{"compound": "a shorted capacitor of tetragonal (P4mm) BaTiO3 (001) between Pt(001) electrodes", "system": "21 cation planes thick, ending in BaO, fcc Pt strained to fit the film, abrupt single-domain model", "method": "TASK on r2SCAN+rVV10 geometries", "remark": "the same calculation in HSE06 missed its lab check", "φBn at the interface where P points from the electrode into the film [eV]": 0.77, "n-type SBH (polarization into the interface) [eV]": 1.29, "hole Schottky barrier height with polarization pointing away from the interface [eV]": 1.86, "p-type SBH (polarization into the interface) [eV]": 1.34}
{"compound": "the gas-phase ligand exchange ScBr3 + BH3 → ScHBr2 + BH2Br", "method": "PBE0-D3(BJ)//ωB97X-D3(BJ)", "remark": "not checked against measurements", "298 K reaction enthalpy [kJ mol⁻¹]": 130.8}
{"compound": "ordered Ge0.25Si0.75", "space_group": "P-4m2", "system": "substitutional I on the Ge site (I_{Ge}), alloy with an ordered atomic arrangement", "method": "G₀W₀@r2SCAN + r2SCAN relaxation energies", "remark": "a charge may not be stable; not converged with the cell's size; not checked against measurements", "double donor level (+/2+) above Ev [eV]": 0.34}
{"compound": "Al2O3 on the In-terminated InAs(001) surface", "system": "O atom (bonded to 4 Al at 1.76 to 2.21 Å; 3.1 Å into the amorphous Al2O3 from the interface) in a stack", "method": "PBEsol ΔSCF on HSE06 geometries", "remark": "atoms' shifts narrowly missed their lab check; one small model of the interface", "oxygen 1s binding energy minus its average over the interior of the amorphous Al2O3 layer [eV]": 0.52, "initial-state contribution to the O 1s core-level shift relative to the mean line inside the amorphous Al2O3 [eV]": 0.64, "final-state term of ΔEB(O 1s) relative to the mean line inside the a-Al2O3 [eV]": -0.12}
{"compound": "gaseous bis(pentamethylcyclopentadienyl)strontium (Sr(C5Me5)2)", "system": "C atom (bonded to 3 H and C; one of 10 alike), isolated molecule", "method": "PBEsol ΔSCF on r2SCAN+rVV10 geometries", "remark": "its lab check passed, but lacked some of these elements", "EB(C 1s) (E_vac = 0, calibrated to one experimental line) [eV]": 290.17, "ΔBE(C 1s) vs. gas-phase CH4 (reference C bonded to 4 H) [eV]": -0.67}
{"compound": "amorphous InGaZnO4 of low density (5.53 g/cm³)", "system": "O atom (bonded to 1 In, 1 Ga and 1 Zn; to 2 Ga and 1 Zn without the defect; 3.78 Å from the defect) at an O vacancy (charge +2; the missing O was bonded to 3 In and 1 Zn; nearest metals In at 2.2 Å, In at 2.4 Å, In at 2.8 Å, In at 3.3 Å and Zn at 3.5 Å)", "method": "r2SCAN meta-GGA", "remark": "such values missed their lab check; a learned potential made the glass; includes a lasting rearrangement of the glass", "¹⁷O quadrupole coupling C_Q (eQV_zz/h) [MHz]": 5.88, "asymmetry parameter η of the electric field gradient tensor": 0.06}
{"compound": "amorphous HfO2 with 6.7 OH per 100 Å² of surface", "system": "diethyl disulfide adsorbed, in-plane cell area 1.19 nm²", "method": "rev-vdW-DF2//r2SCAN+rVV10", "remark": "not checked against measurements; one patch of a glass that a learned potential made", "E_ads of the molecule (negative = bound) [eV]": -1.08}
{"compound": "the gas-phase dissociative electron attachment e⁻ + MoO2Cl2(AsH3) → MoO2Cl(AsH3) + Cl⁻", "method": "ωB97M-V//ωB97X-D3(BJ)", "remark": "not checked against measurements", "thermochemical reaction threshold ΔE(0 K) [eV]": -0.33}
{"compound": "amorphous SiO2 with 4.1 OH per 100 Å² of surface", "system": "reaction [C6H6N]* + MoO2Cl2 → Cl* + [C6H6N]MoO2Cl at a full inhibitor layer of aniline (bound by aniline + OH* → C6H6N* + H2O; 3.4 per nm²), less one molecule per cell,, 1.45 nm² periodic slab, gas held at 10 Pa", "method": "transition-state theory on HSE06-D3(BJ)//r2SCAN+rVV10", "remark": "not checked against measurements; one patch of a glass that a learned potential made; the slab has a lower form; with estimated vibrations", "log10(net TOF / s⁻¹) at 250 °C, without competing reactions": -9.3, "log10(net TOF / s⁻¹) at 400 °C, without competing reactions": -7.3, "log10(net TOF / s⁻¹) at 550 °C, without competing reactions": -6.0}
{"compound": "bare Mo(110)", "system": "dicarbonyl(methylcyclopentadienyl)(nitrosyl)molybdenum adsorbed on a full inhibitor layer of (dimethylamino)trimethylsilane (bound by SiMe3(NMe2) → SiC5H14N* + ½ H2; 2.0 per nm²), 1.54 nm² cell, gas at 10 Pa", "method": "transition-state theory on r2SCAN+rVV10", "remark": "not checked against measurements; it binds more strongly between the inhibitors; with estimated vibrations", "log10 θeq of the intact molecule at 250 °C, neglecting reactions": -9.7}
{"compound": "Mo(N(CH3)2)3 adsorbed on Si-terminated Mo5Si3(110)", "method": "r2SCAN+rVV10//rev-vdW-DF2", "remark": "the same calculation in rev-vdW-DF2 missed its lab check", "E_f (vs. Mo(s), CH4(g), NH3(g), H2(g)) [eV]": 5.15}
{"compound": "ruthenium monoaluminide (RuAl)", "space_group": "Pm-3m", "system": "freestanding (110) thin film (t = 1.05 nm), thickness: 5 atomic layers, adsorbate: H (ordered, top side only), coverage: 7.9 atoms/nm²", "method": "PBEsol on rescaled r2SCAN geometries", "remark": "this method missed its lab check on elements' work functions", "mean work function φ (upper and lower surfaces) [eV]": 4.92}
{"compound": "hydroxyl-covered monoclinic ZrO2(-111) with 4.5 bridged OH groups per nm²", "system": "loss peak (mostly the O-H stretch of OH bonded to two Zr) in the infrared difference spectrum (after less before, reacting groups only, field normal to the surface, 20 cm-1 line width) of the step O-H* + SiMe3(NMe2) → O-SiMe3* + HNMe2, 1.3 nm² per periodic cell", "method": "r2SCAN+rVV10", "remark": "not checked against measurements; the product may have lower forms", "loss of infrared intensity per cell, expressed as that of a single line of equal height [km/mol]": 9.3}
{"compound": "bixbyite In2O3", "space_group": "Ia-3", "system": "Ag on In's site, C2-symmetric In site, neutral, 1e20 defects/cm³", "method": "HSE06 (partly with r2SCAN force constants) + T-matrix and Boltzmann transport", "remark": "the same calculation in r2SCAN missed its lab check; the change in the bonds probably reaches beyond the atoms calculated", "phonon thermal conductivity at 300 K with the defect's mass mismatch but unchanged force constants [W/(m·K)]": 12.8, "lattice thermal conductivity at 300 K with defect scattering from force-constant changes only [W/(m·K)]": 12.2}
{"compound": "aqueous cleavage of the Si-N bond of SiCl(OH)2-NHSiH3 (a cluster model of nitride with leftover Cl) by HF", "system": "3 added explicit waters, c(etchant) = 1 mol/L, along the associative path", "method": "ωB97M-V/SMD//B3LYP-D4", "remark": "this method missed its lab check", "Gibbs energy change ΔG for forming the prereaction complex from the separated reactants at 25 °C [kJ mol⁻¹]": 18.7, "relative Gibbs free energy of TS1 (Si-F bond forming and 2 H transfers, 25 °C, separated reactants set to zero) [kJ mol⁻¹]": 42.8, "Gibbs energy change from the separated reactants to the first intermediate (adduct) at 25 °C [kJ mol⁻¹]": 13.2, "Gibbs free energy of the second intermediate (adduct) relative to the separated reactants at 25 °C [kJ mol⁻¹]": -17.2, "G(TS3, Si-N breaking) − ΣG(isolated reactants) at 25 °C [kJ mol⁻¹]": -3.1, "ΔG of the product complex vs. separated reactants (25 °C) [kJ mol⁻¹]": -52.3}
{"compound": "unimolecular decomposition of CH2CHO(g) to CHCHO(g) and H(g)", "system": "parent molecule: vinoxy radical", "method": "PBE0-D3(BJ)//ωB97X-D3(BJ)", "remark": "not checked against measurements; a species has a lower, rearranged form", "D_0 [eV]": 4.58}